HSE06 run on AgCuIn₂Bi₂ (space group F222), (110)-oriented surface, 4.8 Å thin film finished: electronic density of states near the Fermi level (within about 0.2 eV) = 0.203 states/eV per atom
HISS run on TiAuTl (space group F-43m) finished: calculated band gap = 0.56 eV